DFT results

* anatase (titanium(IV) oxide), manganese in an interstitial position: r2SCAN with HSE06 band edges (remark: further charges may be stable) N_unpaired (q = +6) 3, N_unpaired (q = +5) 2, N_unpaired (q = +4) 3, N_unpaired (q = +3) 4, N_unpaired (q = +2) 3